Q: What does DFT (PBEsol) give for C40 CrSi2 (P6222) (+4.5% uniaxial strain along [11-20])?
A: The energy relative to the unstrained cell is 26.03 meV/atom and the uniaxial stress, positive in tension is 15.22 GPa.

Q: What does MACE-MPA-0 (machine-learned potential) give for C54 RuAl₂ (+0.75% uniaxial strain along [010])?
A: The energy relative to the unstrained cell is 0.686 meV/atom and the uniaxial stress, positive in tension is 2.103 GPa.

Task: estimate the SevenNet-l3i5+D3(BJ) (machine-learned potential) result for trigonal Mo3 Se4 Te4 W1 (P3m1) (+3.38% shear strain between [1-100] and [11-20]).
Answer: energy relative to the unstrained cell 2.233 meV/atom and shear stress 0.957 GPa

Q: What does SCAN give for hexagonal La2O3 (P-3m1) (+1.8% shear strain between [1-100] and [0001])?
A: The energy relative to the unstrained cell is 1.008 meV/atom and the shear stress is 1.121 GPa.

Q: What does r2SCAN meta-GGA give for monoclinic F8 Mg1 Y2 (C2/m) (+3% uniaxial strain along [010], other dimensions held)?
A: The energy relative to the unstrained cell is 7.583 meV/atom and the uniaxial stress, positive in tension is 6.061 GPa.

Q: What does DFT (PBEsol) give for Ruddlesden-Popper Ba2ZrO4 (I4/mmm) (+6.75% shear strain between [110] and [001])?
A: The energy relative to the unstrained cell is 10.62 meV/atom and the shear stress is 3.076 GPa.

Q: What does DFT (PBEsol) give for BaSrMo2O8 (Pm) (-1.6% biaxial strain in the (100) plane)?
A: The energy relative to the unstrained cell is 1.213 meV/atom and the mean in-plane stress, positive in tension is -0.745 GPa.

Task: estimate the DFT (PBEsol) result for RbMgH2F (P4/mmm) (+0.75% uniaxial strain along [110]).
Answer: energy relative to the unstrained cell 0.116 meV/atom and uniaxial stress, positive in tension 0.610 GPa

Q: What does DFT (PBEsol) give for orthorhombic Bi1 Li1 Rb2 (Cmcm) (+1% biaxial strain in the (001) plane)?
A: The energy relative to the unstrained cell is 0.590 meV/atom and the mean in-plane stress, positive in tension is 0.232 GPa.

Q: What does LAK give for tetragonal Ca1 Cu1 F1 Te1 (P4/nmm) (+1.5% biaxial strain in the (001) plane)?
A: The energy relative to the unstrained cell is 1.822 meV/atom and the mean in-plane stress, positive in tension is 1.237 GPa.

Q: What does PET-OMAD-S (machine-learned potential) give for trigonal Au2 In2 Sb1 (P3̄m1) (-1.5% uniaxial strain along [11-20])?
A: The energy relative to the unstrained cell is 0.306 meV/atom and the uniaxial stress, positive in tension is -0.225 GPa.

Q: What does DFT (PBEsol) give for trigonal Bi1 K3 O9 Ta2 (P3̄m1) (+2.25% biaxial strain in the (0001) plane)?
A: The energy relative to the unstrained cell is 12.39 meV/atom and the mean in-plane stress, positive in tension is 6.534 GPa.